DFT results

r²SCAN+rVV10 gives the reaction SiCl2(g) → SiCl2* (addition to dangling bonds; the Si atom bridges the two sites) at two neighbouring atoms of a step's edge (bare Si and bare Si) on otherwise H-covered 4H-SiC(000-1) with bilayer steps (2.62 nm² cell) (remark: not checked against measurements; a structure isn't fully relaxed; its electronic state is in doubt) an E(product) − E(separated reactants) of -3.41 eV.
r²SCAN on r²SCAN+rVV10 geometries predicts that the reaction Si-O + HCl → Si-Cl + H-O of one molecule with one Si-O bond in porous OSG (SiCOH) network of composition Si27C18O45H54 with three Si atoms for every two methyl groups (single typical site: bond length 1.62 Å, Si under attack with 3 O and 1 C neighbors, departing O with 2 Si neighbors and a bond angle of 141°) (remark: the same calculation in r2SCAN+rVV10 missed its lab check on reaction energies; the glass is a bond-switching model) has a reaction energy ΔE referenced to the isolated molecule and the bare glass, negative if favorable of 0.52 eV.
r²SCAN+rVV10//rev-vdW-DF2 gives the reaction NH3* + I* → NH2* + HI* on Co(0001) (remark: not checked against measurements) a surface reaction energy ΔE, each adsorbate in its own cell of 2.09 eV.
optB88-vdW//rev-vdW-DF2 gives Al(CH3)3* dissociation into Al(CH3)2* and CH3* on the Al/Rh-terminated RhAl(110) surface (remark: this method puts whole depositions too far uphill) a surface reaction energy ΔE, each adsorbate in its own cell of -0.01 eV.
optB88-vdW//rev-vdW-DF2 predicts that the dissociation of adsorbed CH3CNCH2 into adsorbed CH3CNCH and H on the Al/Ir-terminated IrAl(110) surface (remark: not checked against measurements) has a surface reaction energy ΔE, each adsorbate in its own cell of -0.36 eV.
RPBE//rev-vdW-DF2 gives CH3C(CH)(CH3)NH2(a) → CH3C(C)(CH3)NH2(a) + H(a) on the Rh(111) facet (remark: not checked against measurements) a surface reaction energy ΔE, each adsorbate in its own cell of -0.22 eV.
HSE06-D3(BJ)//r²SCAN+rVV10 gives the reaction [C3H7O]* + MoO2Cl2 → Cl* + [C3H7O]MoO2Cl at a full inhibitor layer of isopropanol (bound by iPrOH + OH* → C3H7O* + H2O; 3.6 per nm²), less one molecule per cell, on amorphous Al2O3 surface bearing 7.2 OH groups per nm² (simulation cell cross-section 1.11 nm²) (remark: not checked against measurements; one patch of a glass that a learned potential made; the slab has a lower form) a reaction energy to the adsorbed products, relative to the separated reactants of -0.92 eV and a ΔE_rxn (separated reactants → separated products) of -0.15 eV.
rev-vdW-DF2 predicts that Al(CH3CH(CH3)O)(CH3)* → Al(CH3CH(CH3)O)* + CH3* on the Al-terminated Al3Ti(110) surface (remark: this method puts whole depositions too far uphill) has a surface reaction energy ΔE, each adsorbate in its own cell of 1.01 eV.
rev-vdW-DF2 gives the CH3C(O)C(CH)CH2* + O* → CH2C(CH)C(CH2)O* + OH* step on the (10-11) surface of Ru (remark: not checked against measurements) a surface reaction energy ΔE, each adsorbate in its own cell of 0.36 eV.
RPBE//r²SCAN+rVV10 gives the etch step (*O)SiF3 + HCl(g) + H2O(g) → *OH + H2O(g) + SiClF3(g) (HCl breaking the last Si-O back bond, with H2O as the proton's relay; once the site has reacted with 1 HF) on low-quartz SiO2 (0001) surface covered with geminal silanols at 9.7 OH groups per nm² (supercell cross-section 1.44 nm²) (remark: not checked against measurements) a ΔE (separated reactants → separated products) of -0.19 eV, a ΔE on going from isolated reactants to isolated products at the preferred site among those tested of -0.60 eV and a final-state energy relative to the separated reactants (products still adsorbed) of -0.43 eV.
rev-vdW-DF2 predicts that the dissociation of Al(acac)Cl2* into AlCl2* and acac* on Al/Sc-terminated Al3Sc(111) (acac: acetylacetonate) (remark: this method puts whole depositions too far uphill) has a surface reaction energy ΔE, each adsorbate in its own cell of 0.39 eV.
r²SCAN+rVV10//rev-vdW-DF2 predicts that the CH2CH* + O* → CH2C* + OH* step on the (111) surface of Ir (remark: not checked against measurements) has a surface reaction energy ΔE, each adsorbate in its own cell of -0.31 eV.